First-principles data

Within DFT (r2SCAN), tetragonal Ti4CrIn3 intermetallic (P4/mmm) is found to have an incompressibility of 111 GPa. Within DFT (r2SCAN), CsNaRe2O8 (P-3m1) is found to have an average QTAIM charge of Cs of 0.92 e, an average QTAIM charge of Na of 0.91 e, an average QTAIM charge of Re of 2.92 e and an average QTAIM charge of O of -0.96 e. tetragonal Ti4NbFe5 intermetallic (P4/mmm) was studied in DFT (r2SCAN), where its total magnetic moment per atom equals 0.00 Bohr magnetons per atom. tetragonal NbNi8 intermetallic (I4/mmm) was studied in DFT (r2SCAN), where its average atomic basin volume of niobium from Bader analysis equals 11.8 Å³ and its average atomic basin volume of nickel from Bader analysis equals 11.1 Å³.